With mBEEF, we obtain for L12 CrPd3 (remark: not the ground state) an average volume per atom of 14.5 Å³ per atom. Calculations on Zn4SSeTe2 (space group #160) with TASK yield a CBM effective mass of 0.21 m_0. With r²SCAN, we obtain for MgYNiCu (space group #216) (fixed MgScNiCu cell) an average nearest-neighbour interatomic distance of 2.710 angstrom and an average Y-site bond length (8 nearest neighbors) of 2.710 angstrom. Calculations on Sn3NO4F3 (space group #146) with GGA-PBEsol (remark: without LO-TO splitting) yield a maximum zone-center phonon frequency (no LO-TO splitting) of 1329 1/cm. With rVV10, we obtain for PtPdTe3S (space group #156) a density of states N(E) averaged over approximately EF ± 0.2 eV of 0.538 states/eV per atom. Calculations on Sb4Al3PAs6 (space group #160) with rev-vdW-DF2 yield an average volume per atom of 29.5 Å³ per atom. Calculations on MgVO3 (space group #63) with PBEsol+U yield a largest local spin magnetic moment μ_spin of 1.039 μ_B. With r²SCAN, we obtain for Al5As3Sb2 (space group #160) (fixed Ga5As3Sb2 cell) (remark: without LO-TO splitting) a maximum zone-center phonon frequency (no LO-TO splitting) of 383 1/cm. With GGA-PBEsol, we obtain for ZnTiF6 (space group #225) a min. optical phonon freq. at Γ (imag. as negative) of -30.43 1/cm, an orientationally averaged electronic relative permittivity εr,∞ of 2.511, a directionally averaged long-wavelength refractive index of 1.585 and a double refraction (ne − no) of 0.000. Calculations on NbIO4F2 (space group P1) with optB88-vdW yield a maximum zone-centre vibrational frequency of the computational cell of 835.4 1/cm. Calculations on ScAl2BN4 (space group #6) with PET-MAD-S 1.6 (machine-learned potential) (remark: doubtful: the cell and its end members may not have kept one structure) yield an alloy formation enthalpy from the Pm parent compounds ScAl3N4 and ScB3N4 of 172.2 meV atom⁻¹. With r²SCAN, we obtain for Ga5AlAs2Sb4 (space group #156) an average volume per atom of 26.9 Å³ per atom. Calculations on SrAl2S4 (space group #97) with HSE yield a computed energy band gap of 4.97 eV. Calculations on Hg3Zn2Te5 (space group #119) with GGA-PBEsol (remark: doubtful: two programs disagree under PBEsol) yield a min. optical phonon freq. at Γ (imag. as negative) of 19.84 1/cm. Calculations on Co4N (space group Pm-3m) (+2% uniaxial strain along [111]) with PET-OMat-S (machine-learned potential) yield a min. optical phonon freq. at Γ (imag. as negative) of 100.5 1/cm. With r²SCAN, we obtain for HfNb5 (space group #65) (remark: without LO-TO splitting) a maximum zone-center phonon frequency (no LO-TO splitting) of 181 1/cm.